First-principles data

ωB97M-V//r2SCAN+rVV10 predicts that the reaction NH3(g) → NH2* + H* (dissociative adsorption; NH2 goes to the Al atom and H to the N atom) at two bonded surface atoms (bare Al and bare N) on AlN(11-20) clean surface (1.07 nm² simulation cell) (remark: not checked against measurements) has an adsorption energy before reaction (negative if bound) of -1.94 eV and a reaction energy (from the separated reactants to the product) of -1.60 eV.
ωB97M-V//r2SCAN+rVV10 predicts that the reaction Al(CH3)3(g) → Al(CH3)2* + CH3* (dissociative adsorption; Al(CH3)2 goes to the C atom and CH3 to the Si atom) at two bonded surface atoms (bare Si and bare C) on otherwise H-terminated 4H-SiC(11-20) (1.07 nm² simulation cell) (remark: not checked against measurements) has an adsorption energy before reaction (negative if bound) of -0.96 eV and a reaction energy (from the separated reactants to the product) of -3.46 eV.
HSE06-D3(BJ)//r2SCAN+rVV10 gives the etch step (*Ge)(*GeH)(*Si)Si(OH) + HF(g) → (*GeH)(*Si)SiF(OH) + *GeH (HF breaking the Si-Ge back bond) on dimer-reconstructed (100) face of Si<sub>0.5</sub>Ge<sub>0.5</sub> with OH bound to each dimer's silicon atom and H to its germanium partner, alternating sides along the row (initial coordination shell of Si: O at 1.66 Å, Si at 2.36 Å, two Ge at 2.39 and 2.47 Å, rupture of the 2.39 Å bond, supercell area 1.22 nm²) (remark: not checked against measurements; one random arrangement of the alloy) an adsorption energy before reaction (negative if bound) of -0.65 eV and a reaction energy (from the separated reactants to the product) of -0.57 eV.
r2SCAN+rVV10 predicts that the reaction O-H* + AlMe3 → O-AlMe2* + CH4 (first ligand exchange) on Si(100)-(2×1) fully terminated by H–Si–Si–OH dimers, all oriented the same way along the row (computational cell spanning 1.18 nm^2) (remark: not checked against measurements) has an adsorption energy before reaction (negative if bound) of -1.33 eV, a reaction energy (from the separated reactants to the separated products) of -2.44 eV, a reaction energy (from the separated reactants to the separated products, at the best site found) of -2.58 eV, a reaction energy (from the separated reactants to the adsorbed products, before desorption) of -2.60 eV and a desorption energy of the gaseous product of 0.16 eV.
RPBE//r2SCAN+rVV10 predicts that the reaction AsH3(g) → AsH2* + H* (dissociative adsorption; AsH2 goes to the In atom and H to the P atom) at the two atoms of one dimer (bare In and bare P) on clean InP(001)-2×4 with mixed dimers (2.77 nm² cell) (remark: not checked against measurements) has an adsorption energy before reaction (negative if bound) of 0.03 eV and a reaction energy (from the separated reactants to the product) of -0.69 eV.
RPBE//r2SCAN+rVV10 gives the reaction H2(g) + F* → H* + HF(g) (exchange with a surface group; the two bonds swap partners) at a surface Ge atom on fluorine-terminated Ge(111) surface (1.25 nm² simulation cell) (remark: not checked against measurements) an adsorption energy before reaction (negative if bound) of 0.01 eV and a reaction energy (from the separated reactants to the separated products) of 0.04 eV.
r2SCAN+rVV10 predicts that the etch step (*O)3SiF + HCl(g) → (*O)2SiClF + *OH (HCl breaking the Si-O back bond) on amorphous SiO<sub>2</sub> with an OH coverage of 4.1 nm⁻² (bonded neighbors of one Si in the initial state: F (1.59 Å), O (1.60 Å), O (1.63 Å), O (1.63 Å), lateral cell area 1.45 nm²) (remark: not checked against measurements; one patch of a glass that a learned potential made; one site of one small amorphous model; the reference surface relaxed to a lower form; the surface is metastable, as it has a lower form) has an adsorption energy before reaction (negative if bound) of -0.44 eV, a reaction energy (from the separated reactants to the product) of -0.56 eV and a reaction energy (from the separated reactants to the product, at the best site found) of -1.10 eV.
ωB97M-V//r2SCAN+rVV10 gives the ligand transfer Cl* + Al(CH3)3 → CH3* + AlCl(CH3)2, which hands CH3 to a top Hf atom (originally bonded to 4 O and 3 Cl) on chlorinated monoclinic HfO2(-111), with 9.2 Cl per nm² (1.31 nm² cell) (remark: not checked against measurements; includes the strain of a crowded layer) an adsorption energy before reaction (negative if bound) of -0.65 eV.
HSE06-D3(BJ)//r2SCAN+rVV10 gives the ligand transfer F* + HCl → Cl* + HF, which hands Cl to a top Zr atom (originally bonded to 6 F) on (-111)-oriented β-ZrF<sub>4</sub> surface (in-plane supercell area: 1.80 nm2) (remark: not checked against measurements) an adsorption energy before reaction (negative if bound) of -0.39 eV, a reaction energy (from the separated reactants to the separated products) of 0.19 eV, a reaction energy (from the separated reactants to the adsorbed products, before desorption) of 0.04 eV and a desorption energy of the gaseous product of 0.15 eV.
ωB97M-V//r2SCAN+rVV10 predicts that the etch step CF4(g) → CF3 (on 1 O) + F (on 1 Zr) (CF4 breaking its C-F bond) on bare monoclinic ZrO2(-111) (1.33 nm² cell) (remark: not checked against measurements) has an adsorption energy before reaction (negative if bound) of -0.38 eV and a reaction energy (from the separated reactants to the product) of -2.22 eV.
rev-vdW-DF2//r2SCAN+rVV10 gives the reaction O-H* + In(acac)3 → O-In(acac)2* + Hacac (first ligand exchange) on bixbyite In<sub>2</sub>O<sub>3</sub>(111) ALD starting surface with 3.4 bridging hydroxyls (OH) per nm² (1.78 nm² simulation cell) (remark: not checked against measurements) an adsorption energy before reaction (negative if bound) of -1.48 eV, a reaction energy (from the separated reactants to the separated products) of -0.33 eV, a reaction energy (from the separated reactants to the separated products, at the best site found) of -0.99 eV, a reaction energy (from the separated reactants to the adsorbed products, before desorption) of -1.29 eV and a desorption energy of the gaseous product of 0.95 eV.
r2SCAN+rVV10 gives the reaction AsH3(g) + CH3* → AsH2* + CH4(g) (exchange with a surface group; the molecule's H atom bonds to the surface group's C atom, and the rest of the molecule stays on the surface) at a surface Al atom on otherwise clean AlAs(110) surface (adjacent As-H group, surface supercell of 1.36 nm²) (remark: not checked against measurements) an adsorption energy before reaction (negative if bound) of -0.93 eV, a reaction energy (from the separated reactants to the separated products) of -0.44 eV, a reaction energy (from the separated reactants to the adsorbed products, before desorption) of -0.71 eV and a desorption energy of the gaseous product of 0.27 eV.
r2SCAN+rVV10 gives the etch step (*N)3Si(NH2) + HF(g) → (*N)2SiF(NH2) + *NH (HF breaking the Si-N back bond) on Si<sub>3</sub>N<sub>4</sub> (amorphous, surface NH<sub>2</sub>: 4.3 nm⁻², surface NH: 4.3 nm⁻²) (Si site with initial Si-N bond lengths of 1.72, 1.75, 1.77 and 1.77 Å, cleavage of the 1.77 Å bond, 1.16 nm² surface cell) (remark: not checked against measurements; one patch of a glass that a learned potential made; one site of one small amorphous model; the surface is metastable, as it has a lower form) an adsorption energy before reaction (negative if bound) of -1.01 eV.
rev-vdW-DF2//r2SCAN+rVV10 predicts that the etch step *GaF + HF(g) → *GaF-F + H (on 1 N) (HF splitting its H-F bond) on GaN(0001), with three F for every four top Ga atoms (at a site where one N atom starts bonded to Ga at 1.95, Ga at 1.95, Ga at 1.95, Ga at 1.97 Å, 1.05 nm² cell) (remark: not checked against measurements; the polar slab has an unscreened field) has an adsorption energy before reaction (negative if bound) of -1.05 eV and a reaction energy (from the separated reactants to the product) of -0.28 eV.